Simulation summary

MACE-MPA-0 (machine-learned potential) predicts that Ga3InAl2N3As3 (P31m) has a shear modulus (Hill average) of 35.54 GPa, a Young's modulus (Hill average) of 92.70 GPa, an elastic constant C11 of 118.8 GPa, an elastic constant C12 of 56.70 GPa, an elastic constant C13 of 51.56 GPa and an elastic constant C33 of 155.8 GPa.
WC+SOC gives WP (P-6m2) a density of states within about 0.2 eV of the Fermi level of 0.404 states/eV per atom and a mean Fermi velocity of 6.462 10⁵ m/s.
DFT (PBEsol) predicts that Co2PtPdO4 (C2/m) (-3% biaxial strain parallel to (100)) has a volume of 9.6 Å³/atom.
DFT-LDA gives a 2D sheet of SbVN2Cl2 (in-plane strain: -1.6%, biaxial) (remark: doubtful) a work function of 5.89 eV.